First-principles data

Compound & Symmetry & Functional & Maximum energy harvesting figure of merit e$_{31}$,f²/ε [GPa] & Piezoelectric d coefficient for hydrostatic loading [pC/N] & Highest piezoelectric charge constant in shear [pC/N] & max. thickness-shear k² [%] \\
\hline
CaFeOSe & Pnma & a symmetry test for piezoelectricity & 0.0 & 0.0 & 0.0 & 0.0 \\